Simulation summary

crystal; system; method; remark; result
the reaction Ru(tmm)(CO)3(g) + 13/3 O2(g) → Ru(s) + 4 CO2(g) + 3 CO(g) + 7/3 H2(g) + 2/3 H2O(g); tmm: trimethylenemethane; rev-vdW-DF2; this method missed its lab check, putting depositions too far uphill; "ΔEel for the reaction -15.10 eV; reaction free energy ΔG(T = 200 °C, pi = 1 bar for each gas) -18.41 eV; reaction free energy ΔG(T = 300 °C, pi = 1 bar for each gas) -19.01 eV; reaction free energy ΔG(T = 400 °C, pi = 1 bar for each gas) -19.60 eV"
amorphous Ga-Zn oxide (Ga:Zn = 5:1); "O atom (of a hydroxyl; neighbours Ga at 2.01 Å (which has 5 O), Ga at 2.11 Å (5 O), Zn at 2.19 Å (4 O); H at 0.967 Å; 0.97 Å from the defect) at interstitial H (charge -1; as a hydroxyl; nearest metals Ga at 2.5 Å, Zn at 2.6 Å, Ga at 2.7 Å, Zn at 2.8 Å and Ga at 3.0 Å)"; HSE06 on r²SCAN geometries; "such values missed their lab check; a learned potential made the glass; metals trap two of the electrons"; "NQCC C_Q for ¹⁷O -6.41 MHz; EFG asymmetry parameter η 0.28"